Calculated properties

optB86b-vdW on r2SCAN geometries predicts that Sb on Ti's site in TiSi2 (Fddd) (rich limits set by the pure elements or spontaneous vacancies, ignoring other compounds) (remark: not checked against measurements) has a solution energy of Sb under Ti-rich conditions, relative to bulk Sb of 5.19 eV and a solution energy of Sb under Si-rich conditions, relative to bulk Sb of 3.54 eV. PBEsol on r2SCAN geometries gives Ti_Ru in Ru₂Al₃ (I4/mmm, #139) (chemical potentials bounded by the elemental phases or spontaneous vacancy formation, competing compounds not considered) (remark: not checked against measurements) a solution energy of Ti under Ru-rich conditions, relative to bulk Ti of 0.87 eV and a solution energy of Ti under Al-rich conditions, relative to bulk Ti of -0.80 eV. r²SCAN predicts that Cr_Ru in RuTi (Pm3̄m, #221) (remark: not checked against measurements) has a solution energy of Cr relative to bulk Cr and bulk Ru of 1.61 eV. PBEsol on r2SCAN geometries gives an Sb atom dissolved interstitially in amorphous Pd₈₀Si₂₀ (geometry-optimized from the largest cavities, site average) (remark: not checked against measurements; a learned potential made the glass) a solution energy relative to bulk Sb of -0.41 eV and an E_sol at the TS of the minimum-barrier hop (vs. bulk Sb) of 0.64 eV. DD-PBE0 on r2SCAN geometries gives an extra Mo atom in amorphous TeO2 (charge +5, Fermi level at mid-gap, mean over cells' lowest sites) (remark: not checked against measurements; a learned potential made the glass) a formation energy with μ_Mo set to the energy of an isolated Mo atom of -6.50 eV. r2SCAN+rVV10 on rescaled r2SCAN geometries gives the V_Al–P complex in OsAl (Pm3̄m, #221) (P coordinated by 8 Os and 6 Al, vacancy formation energy included, P from PH₃ releasing H₂, removed Al referenced to elemental Al) (remark: not checked against measurements) a solution energy E_sol excluding zero-point energy of 0.16 eV and a ZPE-corrected solution energy (ZPE from r2SCAN) of -0.04 eV. optB86b-vdW on r2SCAN geometries predicts that Rh_B in TaB₂ (P6/mmm, #191) (remark: not checked against measurements) has a solution energy of Rh relative to bulk Rh and bulk B of 1.29 eV. RPBE on r2SCAN geometries predicts that Pd on C's site in Ti2CN (I41/amd) (an ordered alloy) (remark: not checked against measurements) has a solution energy of Pd relative to bulk Pd and diamond of 4.54 eV. r²SCAN gives Si on Zr's site in ZrC (Fm-3m) (remark: not checked against measurements) a solution energy of Si relative to bulk Si and bulk Zr of 5.75 eV. PBEsol on r2SCAN geometries predicts that Feᵢ in Mo₂C (Pbcn, #60) (remark: not checked against measurements) has a solution energy of Fe relative to bulk Fe of 3.61 eV. PBEsol on r2SCAN geometries predicts that Zr_Ir in IrSi (Pnma, #62) (chemical potentials bounded by the elemental phases or spontaneous vacancy formation, competing compounds not considered) (remark: not checked against measurements; may not be converged with the cell's size) has a solution energy of Zr under Ir-rich conditions, relative to bulk Zr of 0.46 eV and a solution energy of Zr under Si-rich conditions, relative to bulk Zr of -0.99 eV. rev-vdW-DF2 on r2SCAN+rVV10 geometries predicts that one H2O molecule in ZnSnO₃ with an amorphous structure (lowest-energy solute site in one amorphous cell, centred 1.18 Å from the nearest atom of the solute-free host, minimum solute–host separation r(H–O) = 1.39 Å) (remark: not checked against measurements; a learned potential made the glass; bonds of the glass change; for the intact gas, which may also react with the glass; the energy may include a settling of the glass) has a ΔE_sol (free gas → dissolved state, negative if exothermic) of -0.38 eV. PBEsol on r2SCAN geometries gives K_Al in ScAl (Pm3̄m, #221) (chemical potentials bounded by the elemental phases or spontaneous vacancy formation, competing compounds not considered) (remark: not checked against measurements) a solution energy of K under Sc-rich conditions, relative to bulk K of 3.43 eV and a solution energy of K under Al-rich conditions, relative to bulk K of 4.36 eV. optB86b-vdW on r2SCAN geometries predicts that Sn on W's site in W2C (P-31m) (rich limits set by the pure elements or spontaneous vacancies, ignoring other compounds) (remark: not checked against measurements) has a solution energy of Sn under W-rich conditions, relative to bulk Sn of 3.39 eV and a solution energy of Sn under C-rich conditions, relative to bulk Sn of 3.31 eV. RPBE on r2SCAN geometries predicts that Cd_C in Ti₂AlC (P6₃/mmc, #194) (remark: not checked against measurements) has a solution energy of Cd relative to bulk Cd and diamond of 7.83 eV. PBEsol on rescaled r2SCAN geometries predicts that C trapped at a vacancy of Ta in TaN (P-62m) (the lowest of the inequivalent Ta sites, C next to 1 N, host N displaced off the lattice sites, including the vacancy's formation, C taken from CH4 with release of H2, removed Ta referred to the pure element) (remark: not checked against measurements; a site further from the vacancy may bind it more) has a solution energy E_sol excluding zero-point energy of 7.02 eV and a ZPE-corrected solution energy (ZPE from r2SCAN) of 6.49 eV. RPBE on r2SCAN geometries predicts that Ta_Nb in NbSi₂ (P6₂22, #180) (chemical potentials bounded by the elemental phases or spontaneous vacancy formation, competing compounds not considered) (remark: not checked against measurements) has a solution energy of Ta under Nb-rich conditions, relative to bulk Ta of 0.23 eV and a solution energy of Ta under Si-rich conditions, relative to bulk Ta of -1.35 eV. PBEsol on r2SCAN geometries predicts that Mg_Ti in Ti₃SiC₂ (P6₃/mmc, #194) (lowest-energy inequivalent site) (remark: not checked against measurements) has a solution energy of Mg relative to bulk Mg and bulk Ti of 2.94 eV. r2SCAN+rVV10 on rescaled r2SCAN geometries predicts that the V_Si–O complex in CoSi₂ (Fm3̄m, #225) (O uptake from H₂O with H₂ evolution, at a site bordered by 1 Si and 2 Co, counting the cost of creating the vacancy by moving one Si to its elemental phase) (remark: not checked against measurements) has a solution energy E_sol excluding zero-point energy of 3.38 eV and a ZPE-corrected solution energy (ZPE from r2SCAN) of 3.16 eV. r²SCAN gives an Be atom dissolved interstitially in amorphous Ru₅₀Ta₅₀ (geometry-optimized from the largest cavities, site average) (remark: not checked against measurements; a learned potential made the glass) a solution energy relative to bulk Be of -0.54 eV and an E_sol at the TS of the minimum-barrier hop (vs. bulk Be) of 0.72 eV. r2SCAN+rVV10 on r2SCAN geometries predicts that an extra Mg atom in borosilicate glass with four B to 15 Si (charge +2, Fermi level at mid-gap, mean over cells' lowest sites) (remark: not checked against measurements; the glass is a bond-switching model) has a solution energy relative to bulk Mg of 0.00 eV and a formation energy with μ_Mg set to the energy of an isolated Mg atom of -1.81 eV. r2SCAN+rVV10 on rescaled r2SCAN geometries gives Br trapped at a vacancy of Pt in PtAl2 (Fm-3m) (Br next to 8 Al, including the vacancy's formation, Br taken from HBr with release of H2, removed Pt referred to the pure element) (remark: not checked against measurements) a solution energy E_sol excluding zero-point energy of 2.92 eV and a ZPE-corrected solution energy (ZPE from r2SCAN) of 2.91 eV. optB86b-vdW on r2SCAN geometries gives Sc_Al in NiAl (Pm3̄m, #221) (remark: not checked against measurements) a solution energy of Sc relative to bulk Sc and bulk Al of 0.42 eV. RPBE on rescaled r2SCAN geometries gives interstitial F in Nb (Im-3m) (most stable site, F next to 6 Nb, F taken from HF with release of H2) (remark: not checked against measurements) a solution energy E_sol excluding zero-point energy of 1.30 eV and a ZPE-corrected solution energy (ZPE from r2SCAN) of 1.25 eV.